Calculated properties

When Ge on As's site at the Ga core of the 30° Shockley partial in GaAs (F-43m) (Burgers vector 1/6⟨112⟩, line along ⟨110⟩, glide plane (111), core structure: glide set, with its core atoms paired along the line, one defect per 16.0 Å of line) is calculated with r²SCAN, the shortest bond length of Ge at the dislocation core in the +1 charge state is 2.36 Å, the Loewdin partial charge of the germanium atom at the dislocation core, for overall defect charge +1 is -0.17 e, the distance of the lowest-energy site from the dislocation core centre, charge state +1 is 2.1 Å and the Voronoi excess volume, before segregation, of its most favourable core site at charge +1 is 0.6 %.